Simulation summary

We ran r2SCAN meta-GGA on N2SiSr [C2/c] and found that its distance to the next valence band is 0.00 eV.

When BaTiO3 [P-3m1] is calculated with r2SCAN meta-GGA, the distance to the next valence band is 0.00 eV.

We ran r2SCAN meta-GGA on Ba2As2O7 (barium pyroarsenate) [P-1] and found that its distance to the next valence band is 0.03 eV.

When C10H6BrN3S [P-1] is calculated with r²SCAN+rVV10, the distance to the next valence band is 0.08 eV.

We ran r2SCAN meta-GGA on BrCsF2 [Pnma] and found that its distance to the next valence band is 0.00 eV.

When Ag2AlF6Tl [R-3] is calculated with r2SCAN meta-GGA, the distance to the next valence band is 0.00 eV.

We ran r²SCAN+rVV10 on H2Rb4S [I41/amd] and found that its distance to the next valence band is 0.00 eV.

When Hf2(AsO4)2(SO4) [Cc] is calculated with r2SCAN meta-GGA, the distance to the next valence band is 0.03 eV.

We ran r²SCAN+rVV10 on La3Te4Br [Pnma] and found that its distance to the next valence band is 0.05 eV.

We ran r2SCAN meta-GGA on Al2F16Sr5 [Ccce] and found that its distance to the next valence band is 0.00 eV.

We ran r²SCAN+rVV10 on AuBr3Fr [I4/mmm] and found that its distance to the next valence band is 0.77 eV.

When Cs3La2BiSe6 [C2/m] is calculated with r²SCAN+rVV10, the distance to the next valence band is 0.06 eV.

When Hg3BeSe4 [I-42m] is calculated with r²SCAN+rVV10, the distance to the next valence band is 0.00 eV.

When Br6CsPbY [P312] is calculated with r²SCAN+rVV10, the distance to the next valence band is 0.56 eV.

When Ba3CeSn2O9 [P-3m1] is calculated with r2SCAN meta-GGA, the distance to the next valence band is 0.00 eV.

When C7H10O5 [P21] is calculated with r²SCAN+rVV10, the distance to the next valence band is 0.00 eV.